Computed values

cesium niobium oxide Cs2Nb4O11 in Imma by r²SCAN -> average net Bader charge per Cs atom 0.91 e, average net Bader charge per Nb atom 2.86 e, average net Bader charge per O atom -1.21 e
scandium osmium oxide ScOsO4 in P2_1/c by r²SCAN -> ΔE_f -2.3 eV/atom